Calculated properties

Compound & Case & Theory & Remark & Result \\
\hline
(101)-oriented α-cristobalite SiO2 with a single-silanol surface concentration of 4.9 × 10¹⁴ cm⁻² & C atom (in C2H6Al; bonded to 3 H and C) of the adsorbed product of the step O-AlEt2* → O-AlHEt* + CH2=CH2 (earlier: AlEt3 monomer binds at O-H and loses Et as C2H6), 0.61 nm⁻² coverage & PBEsol ΔSCF on r2SCAN+rVV10 geometries & its lab check passed, but had no case like this; the product may have lower forms & C 1s BE (vs. E_vac of the adsorbate-free surface, one-point calibration to experiment) 289.66 eV \\
diamond(111), with one H on each top C atom & surface C atom (bonded to 3 C, and to O of the adsorbate; level with the adsorbate-free surface's top heavy atom) beside reacted atomic O (turned into OH (with H from the slab, on C)), coverage 1.14 per nm² & r2SCAN ΔSCF on r2SCAN+rVV10 geometries & other products may be lower & C 1s BE (vs. E_vac of the adsorbate-free surface, one-point calibration to experiment) 289.78 eV; C 1s CLS relative to the substrate component 1.58 eV; C 1s CLS in the initial-state approximation, relative to the substrate peak 1.28 eV; final-state contribution to the C 1s core-level shift relative to the substrate peak 0.30 eV \\
clean monoclinic HfO2(001) surface & C atom (bonded to 2 F and C) of intact adsorbed hexafluorobutadiene, 0.95 nm⁻² coverage & HSE06 ΔSCF on r2SCAN+rVV10 geometries & its lab check passed, but had no case like this; the surface is metastable, as it has a lower form; at best metastable, as a reacted form is lower; a bond of the surface opens & C 1s BE (vs. E_vac of the adsorbate-free surface, one-point calibration to experiment) 295.61 eV \\
(0001) face of alpha-phase Al2O3, hydroxylated to 5.1 terminally bound and 5.1 bridge-bonded OH per nm² & C atom (bonded to H, N and C; one of 2 alike) of intact adsorbed pyridine, 0.73 nm⁻² coverage & r2SCAN ΔSCF on r2SCAN+rVV10 geometries & a bond of the surface opens & C 1s BE (vs. E_vac of the adsorbate-free surface, one-point calibration to experiment) 292.11 eV \\
hydroxyl-terminated beta-Ga2O3 (010) surface carrying 5.8 OH/nm² at terminal sites and 5.8 OH/nm² at bridging sites & C atom (in C2H5Ga; bonded to 3 H and C) of the adsorbed product of the step O-H* + O-GaEt2* → (O)2GaEt* + C2H6 (earlier: GaEt3 binds at O-H and loses Et as C2H6), 0.73 nm⁻² coverage & r2SCAN ΔSCF on r2SCAN+rVV10 geometries & its lab check passed, but had no case like this; the product may have lower forms & C 1s BE (vs. E_vac of the adsorbate-free surface, one-point calibration to experiment) 289.37 eV \\
clean (001)-oriented C54 TiSi2 surface & C atom (in C6MoO5; bonded to O and Mo; C-O 1.15 Å, C-Mo 2.05 Å; one of 4 alike) of reacted Mo(CO)6 (split into C6MoO5 (on Si and Ti) and O (on Si and Ti)), 0.64 nm⁻² coverage & r2SCAN ΔSCF on r2SCAN+rVV10 geometries & its lab check passed, but had no case like this; the thin slab distorts; the surface is metastable, as it has a lower form; other products may be lower & binding energy of the C 1s photoemission line (zero at the Fermi level, calibrated using one measured line) 286.10 eV \\
clean (0001) surface of β-Si3N4 & C atom (in C3H7O; bonded to 3 H and C; C-C 1.51 Å) of reacted iPrOH (split into C3H7O (on Si) and H (on N)), 0.67 nm⁻² coverage & HSE06 ΔSCF on r2SCAN+rVV10 geometries & its lab check passed, but had no case like this; the surface is metastable, as it has a lower form; other products may be lower & C 1s BE (vs. E_vac of the adsorbate-free surface, one-point calibration to experiment) 289.45 eV \\
O(2×1)/Mo(110) with threefold-hollow adsorption at θ_O = 0.5 & C atom (in C12H10Co2O6; bonded to O and Co; one of 5 alike) of reacted dicobalt hexacarbonyl tert-butylacetylene (rearranged), 0.55 nm⁻² coverage & RPBE ΔSCF on r2SCAN+rVV10 geometries & its lab check passed, but had no case like this; other products may be lower & binding energy of the C 1s photoemission line (zero at the Fermi level, calibrated using one measured line) 286.51 eV \\